Computed values

Na2CuPS4 (I-4) was studied in r2SCAN, where its formation energy per atom equals -0.83 eV/atom.

Within PBEsol, CN3Ti2V2 (Pm) is found to have a mean atomic volume of 9.0 Å^3/atom.

ScSrTe4Y (P2/m) was studied in SevenNet-0 (machine-learned potential), where its Hill-averaged shear modulus GH equals 14.89 GPa, its E_Hill equals 38.30 GPa, its largest normal-mode wavenumber at the simulation cell's Brillouin-zone center equals 181.7 cm^-1, its ΔH_mix relative to SrY2Te4 (P2/m) and SrSc2Te4 (P2/m) equals 6.605 meV per atom, its ν_VRH equals 0.286 and its longitudinal sound velocity vl (polycrystalline) equals 3.241 km s⁻¹.

Within r2SCAN, AgGeP3Si (Cm) is found to have a mean atomic volume of 20.1 Å^3/atom.

fluorite-type BaF2 (-0.8% biaxial strain parallel to (110)) was studied in PBEsol, where its wavenumber of the lowest-lying optical phonon at the Brillouin zone centre (negative if imaginary) equals 183.7 cm^-1, its direction-averaged lattice contribution to the thermal conductivity at 300 K equals 7.112 W/(m K) and its direction-averaged lattice contribution to the thermal conductivity at 300 K with every element isotopically pure equals 7.130 W/(m K). In experiments on unstrained BaF2 (fluorite, Fm-3m), the thermal conductivity is 12 W/(m K) (300 K).

K3LuTe6Y2 (C2/m) was studied in LDA (VWN), where its theoretical electronic band gap equals 1.21 eV.

kesterite Cu2GeTe4Zn was studied in optPBE-vdW (remark: without LO-TO splitting), where its top zone-centre optical mode equals 199 cm^-1.

Within LAK, CCu2Ti2 (R-3m) is found to have a N(E) within ~0.2 eV of EF of 0.531 states/eV per atom.

AlBTa (Cmcm) was studied in PBEsol (remark: doubtful: it relaxed to a cell whose proportions differ from the given one's by over 8%), where its N(E) within ~0.4 eV of EF equals 0.355 states/eV per atom.

Within DSH, BGa3P4 (P-4m2) (+2.25% equibiaxial strain in (001), other strain components zero) is found to have a theoretical lowest direct band-gap energy E_dir of 1.573 eV.

Within r2SCAN, BaAl2Se4 (Ama2) is found to have a theoretical electronic band gap of 3.04 eV.

Within PET-OMat-S (machine-learned potential), AgCaZn2 (R-3m) is found to have a formation energy per atom of -0.21 eV/atom.

ordered Ge0.75Si0.25 (Pmma) was studied in GFN1-xTB (tight binding), where its mean atomic volume equals 23.7 Å^3/atom.

PtBiS (P213) was studied in PET-OMAD-S (machine-learned potential), where its longitudinal sound velocity vl (polycrystalline) equals 3.719 km s⁻¹, its vt (polycrystal) equals 1.826 km s⁻¹ and its Debye temperature ΘD from the average sound velocity equals 222.4 K.

Within LAK, AlCuSe4Sn (I-4) (+1% biaxial strain parallel to (001)) is found to have a strain energy per atom of 0.681 meV per atom and a direction-averaged in-plane stress σip (positive for tension) of 0.492 GPa.

Within r2SCAN, Au5Ni (P4/mmm) is found to have a wavenumber of the lowest-lying optical phonon at the Brillouin zone centre (negative if imaginary) of 40.88 cm^-1.

Ag3GaIn2O6 (C2/m) was studied in r2SCAN, where its largest normal-mode wavenumber at the simulation cell's Brillouin-zone center equals 631.7 cm^-1 and its ΔH_mix relative to AgInO2 (R-3m) and AgGaO2 (R-3m) equals 13.44 meV per atom.

Ba2Ge2RhRu (P-4m2) (uniaxially strained by +0.5% along [100]) was studied in PBEsol+DMFT, where its largest long-lived d-shell local moment in the paramagnetic state equals 0.063 Bohr magnetons, its instantaneous d-shell moment (maximum over sites) equals 1.430 Bohr magnetons and its m*/m_band equals 1.042.

Within PBEsol, AuK4RbSb2 (R-3m) is found to have an elastic stiffness c13 of 5.55 GPa, an elastic stiffness c33 of 41.28 GPa, an elastic stiffness c44 of 2.02 GPa and a ν_VRH of 0.343.

Al3Cu2Y (P6/mmm) was studied in r2SCAN, where its unit cell dimension a equals 5.311 Å, its c-axis length equals 4.033 Å, its density equals 5.004 g/cc and its avg. NN distance rNN equals 2.622 Å.

H6Na2Pd (Fm-3m) (uniaxially strained by +1% along [001]) was studied in r2SCAN, where its density equals 2.727 g/cc, its avg. NN distance rNN equals 1.834 Å, its min. H–1NN distance equals 1.623 Å, its first-shell H bond distance (max.) equals 1.623 Å and its mean lateral strain ε_lat equals -0.233 %.

Al5Pt (I4/mcm) was studied in PBEsol, where its ρ(300 K) equals 15.6 μΩ·cm.

Within PBEsol, InPS2Se2 (C2) is found to have a conduction-band effective mass of 0.87 m_0.

Within r2SCAN-L, IrRhTi4 (P4/mmm) is found to have a formation energy per atom of -0.68 eV/atom.